Compound  Space group  observed  Theory  Result
As2O3  P-421c  As2O3 (monoclinic, P21/c): band gap 4.0 eV  r2SCAN  calculated lowest direct bandgap 3.450 eV
AlPd<sub>3</sub>  Fm-3m  -  AM05  calculated band gap 0.00 eV